DFT results

## In₂GaPAs₂ (Pm)
r²SCAN results
bulk modulus: 65 GPa

## Sc3Ag3Te4Se2 (C2/m)
PBEsol results
bulk modulus: 64 GPa

## Li2NiCuO4 (P2/m), Pt substituting for Ni, 1 in 4
HSE06 results
substitution energy: 0.72 eV

## Mn2NiO8 (P-3), sheet, 3 layers
HSE06 results
magnetic moment: 0.18 μB/atom

## CaTi2Ir2 (I4/mmm), neutral Ir interstitial, 25-atom cell, from the pure elements
r2SCAN+SOC results
remark: doubtful: it includes the strain energy of another functional's geometry
formation energy: 0.94 eV

## RaPo3 (P4/mbm), (100) surface, 16.5 Å film
BEEF-vdW results
ionization potential: 4.86 eV

## Nb₄ZnC₂P (P6̄m2), neutral Nb antisite on the Zn site (Nb(Zn)), 32-atom cell
r²SCAN results
density of states within about 0.4 eV of the Fermi level: 0.369 states/eV per atom

## Hf2PbC (P63/mmc), (11-20) surface, 6.7 Å film
MACE-MPA-0 (machine-learned potential) results
surface energy: 1.73 J/m2